Simulation summary

r2SCAN meta-GGA gives the (001) surface of ThCr2Si2-type LaCo2Si2 (I4/mmm) a work function of 1.76 eV. r2SCAN meta-GGA predicts that a (0001) slab of 2H-LiNbS₂ (P6₃/mmc) has an ionization energy of 2.07 eV. HSE06 hybrid DFT gives La₂SnTe (I4₁/amd) (temperature: 300, grain: 20) a share of the heat-carrying phonons' scattering that is by four-phonon collisions at 300 K by the Boltzmann equation in HSE06 of 16.5 % and a free path beyond which half of the heat is carried at 300 K by the Boltzmann equation in HSE06 of 52.8 nm. r²SCAN+rVV10 gives BaAl₃Si (I4mm) a volume of 22.3 Å³ per atom.